First-principles data

compound, symmetry, case, method, result
Cs4BiSb3N4, Cm, -, PBEsol, "density of states within about 0.4 eV of the Fermi energy 0.593 states/eV per atom; Voigt–Reuss–Hill shear modulus 5.77 GPa; VRH Young's modulus 14.75 GPa; largest normal-mode wavenumber at the simulation cell's Brillouin-zone center 1989 cm-1; energy of mixing ΔE_mix (reference states: CsBiN and CsSbN, both in space group C2/m) -0.705 meV/atom; Poisson's ratio (Hill) 0.277"
Rh10SnPb, C2/m, -, r²SCAN+rVV10, "density of states within about 0.4 eV of the Fermi energy 1.160 states/eV per atom; energy of mixing ΔE_mix (reference states: Rh5Sn and Rh5Pb, both in space group Cmmm) 2.210 meV/atom"
Hf3ZrSe5Te3, P3m1, on the lattice of Hf3TiSe5Te3, MN15-L, density of states within about 0.4 eV of the Fermi energy 0.217 states/eV per atom
Lu4HfZrN6, C2/m, -, r²SCAN+SOC, density of states within about 0.4 eV of the Fermi energy 0.169 states/eV per atom
VWGe4, C2/m, -, LDA, density of states within about 0.4 eV of the Fermi energy 0.371 states/eV per atom
CuO (cupric oxide), P42/mmc, -, LDA, density of states within about 0.4 eV of the Fermi energy 0.564 states/eV per atom
Nb3MoS8, R3m, "biaxial ε∥ = +3%, (0001) plane", optB88-vdW, density of states within about 0.4 eV of the Fermi energy 0.722 states/eV per atom
Ga5Al3N7As, P3m1, -, AM05, density of states within about 0.4 eV of the Fermi energy 0.118 states/eV per atom
CuPSe, Pnma, -, r2SCAN, density of states within about 0.4 eV of the Fermi energy 0.188 states/eV per atom
Ba3Ti2S7, I4/mmm, at 1 GPa, optB88-vdW, density of states within about 0.4 eV of the Fermi energy 0.240 states/eV per atom
La3SbBiAs, C2/c, P = 0.5 GPa, r2SCAN, density of states within about 0.4 eV of the Fermi energy 0.124 states/eV per atom
Mo2Si, I4/mcm, -, HISS, density of states within about 0.4 eV of the Fermi energy 0.534 states/eV per atom
AuNi2In, F222, -, WC, density of states within about 0.4 eV of the Fermi energy 0.847 states/eV per atom
Ag10PtAu, Fmmm, -, PBEsol, density of states within about 0.4 eV of the Fermi energy 0.279 states/eV per atom
VMo2TaS8, Pmm2, -, r²SCAN+rVV10+SOC, density of states within about 0.4 eV of the Fermi energy 0.462 states/eV per atom
Nb4SiGe3Se4, I-42m, -, r²SCAN+D3(BJ), density of states within about 0.4 eV of the Fermi energy 0.422 states/eV per atom; largest normal-mode wavenumber at the simulation cell's Brillouin-zone center 413.5 cm-1